Calculated properties

crystal & functional & remark & result & measured \\
\hline
LaSi on AlGaSb2(001) & r²SCAN & - & interface energy -0.146 J/m² & - \\
Pnma Cr3C (010)/I4/mmm Ba4As2O (101) interface, coincidence cell 2 & r2SCAN+rVV10 with HSE06 band edges & this method failed a lab check: a barrier's change between two metals on one substrate & electron barrier -0.139 eV; hole barrier 1.27 eV & - \\
film of P63mc beryllium oxide (11-20) on Fm-3m barium sulfide (100) & r2SCAN+rVV10 with HSE06 band edges & - & valence offset (film less substrate) -2.60 eV; conduction offset (film less substrate) 3.93 eV & - \\
orthorhombic GeN2Zn & DD-r2SCANH with spin-orbit coupling & - & computed band gap 3.74 eV & band gap = 3.4 eV (direct) \\
I4/mcm AgAuF4(110) on I-42d CuGaSe2(110) & r2SCAN+rVV10 & - & work of separation 0.732 J/m²; shortest distance across 1.96 Å; interface dipole 0.158 eV & - \\
F-43m gallium phosphide (110) grown on Fd-3m germanium (110) & r2SCAN+rVV10 & - & work of separation 2.23 J/m²; shortest distance across 2.37 Å; interface dipole 0.00933 eV & - \\
Pm-3m Ti3InN (100) grown on Fm-3m gold (111), coincidence cell 4 & r2SCAN+rVV10 & - & work of separation 2.80 J/m²; shortest distance across 2.63 Å; contact potential -1.57 eV & - \\
P6/mmm YGa2 (11-20)/Fd-3m carbon (110) interface & r2SCAN+rVV10 with HSE06 band edges & this method failed a lab check: a barrier's change between two metals on one substrate & electron barrier 4.32 eV; hole barrier 0.983 eV & - \\
Fm-3m silver (100) grown on P-3m1 lanthanum oxyselenide (0001), coincidence cell 3 & r2SCAN+rVV10 & this method failed a lab check: work of separation & work of separation 0.775 J/m² & - \\
Fm-3m gold (111)/F-43m zinc sulfide (110) interface, coincidence cell 2 & r2SCAN+rVV10 with HSE06 band edges & this method failed a lab check: a barrier's change between two metals on one substrate & electron barrier 1.75 eV; hole barrier 1.65 eV & Au on ZnS: Schottky barrier for electrons = 2 eV (300 K, vacuum cleaved, photoresponse) \\
film of Pbcn calcium metaniobate (010) on Fd-3m silicon (110) & r2SCAN+rVV10 with HSE06 band edges & - & valence offset (film less substrate) -4.32 eV; conduction offset (film less substrate) -0.148 eV & - \\
Pm-3m LaZn (100) grown on I-42d cadmium tin phosphide (100) & r2SCAN+rVV10 & this method failed a lab check: work of separation & work of separation 2.36 J/m² & - \\